First-principles data

Compound	Case	Theory	Remark	Result
4H-CSi	pair made of Ti at the Si position and Mg at the Si position (Ti$_\text{Si}$–Mg$_\text{Si}$), 4H polytype, charge -2, C1 symmetry, local vibrational mode: the highest of 5, mostly of atoms other than the defect's Mg	r²SCAN	may lie within the host's longitudinal optical band	share of the mode's kinetic energy (on a C 2.07 Å from the defect's Mg) 0.37; share of the mode's kinetic energy (on a C 2.08 Å from the defect's Mg, the higher in share of 2 such) 0.15; share of the mode's kinetic energy (on a C 2.08 Å from the defect's Mg, the lower in share of 2 such) 0.05; share of the mode's kinetic energy (on a C 2.09 Å from the defect's Mg) 0.03
amorphous Ga2O3	one N2 molecule, at one cell's lowest site, centred 2.36 Å from the nearest atom of the undisturbed glass, closest contact N to O 2.37 Å	PBE0-D3(BJ) on r2SCAN+rVV10 geometries	not checked against measurements; a learned potential made the glass	solution energy (from the free gas, negative if bound) 0.89 eV